DFT-r2SCAN run on MgZr5Zn4 [P4/mmm] finished: number of electrons in occupied 4d states per Zr atom = 3.5, occupied Zr 4d band center relative to the Fermi level = -1.60 eV, number of electrons in occupied 3d states per Zn atom = 9.9, occupied Zn 3d band center relative to the Fermi level = -7.27 eV
DFT-r2SCAN run on Ca2GaGe2 [P4/mbm] finished: number of electrons in occupied 4p states per Ge atom = 3.4, occupied Ge 4p band center relative to the Fermi level = -2.48 eV
DFT-r2SCAN run on BaSi(BO3)2 [R-3] finished: number of electrons in occupied 5p states per Ba atom = 5.9, occupied Ba 5p band center relative to the valence band maximum = -10.34 eV, number of electrons in occupied 3p states per Si atom = 1.0, occupied Si 3p band center relative to the valence band maximum = -6.23 eV, number of electrons in occupied 2p states per B atom = 1.1, occupied B 2p band center relative to the valence band maximum = -4.82 eV
DFT-r2SCAN run on Ce2PdIn8 [P4/mmm] finished: number of electrons in occupied 5s states per In atom = 1.1, occupied In 5s band center relative to the Fermi level = -5.48 eV, number of electrons in occupied 5p states per In atom = 1.8, occupied In 5p band center relative to the Fermi level = -2.92 eV
DFT-r2SCAN run on Ti2C (dititanium carbide) [P-3m1] finished: number of electrons in occupied 3d states per Ti atom = 2.8, occupied Ti 3d band center relative to the Fermi level = -1.97 eV, number of electrons in occupied 2p states per C atom = 3.4, occupied C 2p band center relative to the Fermi level = -3.45 eV
DFT-r2SCAN run on Ni5Pd4 [I4/mmm] finished: number of electrons in occupied 3d states per Ni atom = 8.7, occupied Ni 3d band center relative to the Fermi level = -2.15 eV, number of electrons in occupied 4d states per Pd atom = 9.3, occupied Pd 4d band center relative to the Fermi level = -3.22 eV
r2SCAN+rVV10 run on PdPt3Te8 [C2/m] finished: number of electrons in occupied 4d states per Pd atom = 9.1, occupied Pd 4d band center relative to the Fermi level = -3.83 eV, number of electrons in occupied 5d states per Pt atom = 8.8, occupied Pt 5d band center relative to the Fermi level = -4.26 eV, number of electrons in occupied 5s states per Te atom = 1.9, occupied Te 5s band center relative to the Fermi level = -11.93 eV
DFT-r2SCAN run on Sc6PtBi2 [P-62m] finished: number of electrons in occupied 6p states per Bi atom = 4.0, occupied Bi 6p band center relative to the Fermi level = -3.34 eV
r2SCAN+U run on ZnIn2CrF6 [I4/mmm] finished: number of electrons in occupied 3d states per Zn atom = 10, occupied Zn 3d band center relative to the valence band maximum = -6.25 eV, number of electrons in occupied 5s states per In atom = 1.8, occupied In 5s band center relative to the valence band maximum = -2.83 eV, number of electrons in occupied 5p states per In atom = 0.5, occupied In 5p band center relative to the valence band maximum = -5.64 eV
r2SCAN+rVV10 run on C5H5CuIN3O2 [P21/c] finished: number of electrons in occupied 3d states per Cu atom = 9.8, occupied Cu 3d band center relative to the valence band maximum = -1.62 eV, number of electrons in occupied 2p states per C atom = 2.3, occupied C 2p band center relative to the valence band maximum = -6.69 eV, number of electrons in occupied 2p states per O atom = 4.3, occupied O 2p band center relative to the valence band maximum = -5.33 eV
DFT-r2SCAN run on Ti5NbMn4 [P4/mmm] finished: number of electrons in occupied 3d states per Ti atom = 2.9, occupied Ti 3d band center relative to the Fermi level = -1.68 eV, number of electrons in occupied 4d states per Nb atom = 4.5, occupied Nb 4d band center relative to the Fermi level = -1.62 eV, number of electrons in occupied 3d states per Mn atom = 5.9, occupied Mn 3d band center relative to the Fermi level = -1.76 eV
DFT-r2SCAN run on Mg8Ga2Sn [C2/m] finished: number of electrons in occupied 4s states per Ga atom = 1.6, occupied Ga 4s band center relative to the Fermi level = -6.68 eV, number of electrons in occupied 4p states per Ga atom = 3.9, occupied Ga 4p band center relative to the Fermi level = -2.60 eV, number of electrons in occupied 5s states per Sn atom = 1.8, occupied Sn 5s band center relative to the Fermi level = -7.77 eV
DFT-r2SCAN run on Pd5AuSi [P4/mmm] finished: number of electrons in occupied 4d states per Pd atom = 9.4, occupied Pd 4d band center relative to the Fermi level = -2.75 eV, number of electrons in occupied 5d states per Au atom = 9.7, occupied Au 5d band center relative to the Fermi level = -4.11 eV, number of electrons in occupied 3p states per Si atom = 2.5, occupied Si 3p band center relative to the Fermi level = -4.60 eV
r2SCAN+rVV10 run on AgCuZrTe3 [C2/m] finished: number of electrons in occupied 4d states per Ag atom = 9.9, occupied Ag 4d band center relative to the valence band maximum = -4.71 eV, number of electrons in occupied 3d states per Cu atom = 9.8, occupied Cu 3d band center relative to the valence band maximum = -2.83 eV, number of electrons in occupied 4d states per Zr atom = 2.9, occupied Zr 4d band center relative to the valence band maximum = -2.76 eV
r2SCAN+rVV10 run on Cd3ZnBr8 [R-3m] finished: number of electrons in occupied 4d states per Cd atom = 10, occupied Cd 4d band center relative to the valence band maximum = -7.03 eV, number of electrons in occupied 3d states per Zn atom = 10, occupied Zn 3d band center relative to the valence band maximum = -5.45 eV, number of electrons in occupied 4p states per Br atom = 5.6, occupied Br 4p band center relative to the valence band maximum = -1.48 eV
DFT-r2SCAN run on Sc6RhCu5 [Cmmm] finished: number of electrons in occupied 3d states per Sc atom = 1.9, occupied Sc 3d band center relative to the Fermi level = -2.00 eV, number of electrons in occupied 4d states per Rh atom = 8.4, occupied Rh 4d band center relative to the Fermi level = -2.78 eV, number of electrons in occupied 3d states per Cu atom = 9.7, occupied Cu 3d band center relative to the Fermi level = -3.35 eV